Calculated properties

1. Fe<sub>2</sub>SrAs<sub>2</sub> (No. 139), (100) slab, 6.0 Å film: DFT-PBE work function 3.6 eV
2. ordered Hf<sub>0.5</sub>Ti<sub>0.5</sub>Si<sub>2</sub> (No. 38), (010) slab, 7.2 Å film: AM05 work function 4.2 eV
3. ordered Zr<sub>0.5</sub>Ti<sub>1.5</sub>Te<sub>2</sub>P, two-dimensional structure: DFT (LDA) work function 5.3 eV
4. AlRhTh (No. 189), (10-10) slab, 6.1 Å film: DFT-PBEsol work function 2.9 eV
5. Cu<sub>5</sub>W (No. 182), (10-10) slab, 3.9 Å film: DFT-PBEsol work function 4.2 eV
6. RuTiO<sub>4</sub> (No. 113), (100) slab, 4.6 Å film: DFT-PBEsol work function 6.2 eV
7. NbP (I41md), (110) surface, 3.5 Å film: rSCAN work function 4.4 eV
8. Sb<sub>4</sub>As<sub>3</sub>Br<sub>3</sub> (No. 12), two-dimensional structure, 2 layers: PBE+D3(BJ) work function 4.9 eV
9. BiPb (No. 11), (010) slab, 13.4 Å film: DFT-PBEsol work function 4.0 eV
10. cubic SrSi<sub>2</sub>, (001) slab, 6.5 Å film: DFT-PBEsol work function 3.4 eV
11. TiSi, (010) slab, about 8 Å thick, with Ta for the outermost Ti: AM05 work function 3.6 eV
12. VTiO<sub>4</sub> (No. 65), (010) slab, 13.0 Å film: DFT-PBEsol work function 5.3 eV